Task: estimate the DFT (r2SCAN) result for intermetallic ScMg<sub>2</sub>In (Amm2, no. 38).
Answer: unscreened intraband plasma energy 4.05 eV, minimum unscreened plasma energy over polarizations 3.64 eV, lowest plasmon energy 12.03 eV, localized surface plasmon resonance quality factor −ε<sub>1</sub>/ε<sub>2</sub> at 633 nm 0.32, solar energy absorption of an opaque layer 38 % and daylight transmittance of a 10 nm film 25 %

Task: estimate the DFT (r2SCAN) result for Y2Pd4ZnGa3 (P-4m2).
Answer: shortest Pd–Ga distance 2.47 Å, shortest Pd–Zn distance 2.57 Å and shortest Y–Pd distance 3.08 Å

Q: What does DFT (r2SCAN) give for BaO<sub>3</sub> (barium oxide) (Aea2, no. 41)?
A: The incompressibility is 54 GPa.

Task: estimate the DFT (r2SCAN) result for CaAu<sub>2</sub>Si (calcium gold silicide) (Cmcm, no. 63).
Answer: volume 19.3 Å³ per atom

Q: What does r²SCAN+rVV10 give for 3BS (Pb<sub>4</sub>O<sub>8</sub>SH<sub>2</sub>)?
A: The ΔH<sub>f</sub> is -1.40 eV/atom.

Q: What does DFT (r2SCAN) give for GaBaAsF (P4/nmm, no. 129)?
A: The Drude plasma frequency is 4.48 eV, the √⟨v_F²⟩ is 10.3 ×10⁵ m/s, the product of electrical resistivity ρ and carrier mean free path λ is 28.3 ×10⁻¹⁶ Ω m², the min. plasma freq. is 0.36 eV, the maximum Drude plasma frequency is 5.49 eV and the ρλ along the most favorable axis is 19.1 ×10⁻¹⁶ Ω m².

Q: What does DFT (r2SCAN) give for Sr2ZnIrO6 (P-1)?
A: The net magnetic moment μ is 0.00 μB per atom.

Task: estimate the DFT (r2SCAN) result for 15R-ZnS.
Answer: r2SCAN-calculated gap in the absence of spin-orbit effects 2.73 eV
Experimentally, ZnS (cubic, F-43m) has a band gap of 3.8 eV (single crystal).

Q: What does DFT (r2SCAN) give for PbCrPaO<sub>6</sub> (lead chromium protactinium oxide) (P312, no. 149)?
A: The hole effective mass in the ab plane is 6.1 m₀ and the hole effective mass along the c axis is 3.7 m₀.

Q: What does r²SCAN+rVV10 shifted to the HSE06 gap give for K2NpBr2Cl4 (C2/m)?
A: The n<sub>b</sub>(589 nm) is 1.75, the principal index of refraction at λ = 589 nm with vibration direction 5° from c is 1.75 and the RI at 589 nm (almost normal to the bc plane) is 1.80.

Task: estimate the r²SCAN+U result for Ca2MnV2O8·2H2O (P-1).
Answer: effective DOS N<sub>v</sub> (T = 300 K) 1.4e+20 per cm³, valence-band separation E<sub>v1</sub> − E<sub>v2</sub> within the VBM spin channel 0.52 eV and splitting between the highest spin-up and highest spin-down valence states 1.63 eV

Task: estimate the DFT (r2SCAN) result for FrHg3F7 (C2/m).
Answer: mean Bader charge on francium atoms 0.96 e, mean Bader charge on mercury atoms 1.32 e and mean Bader charge on fluorine atoms -0.70 e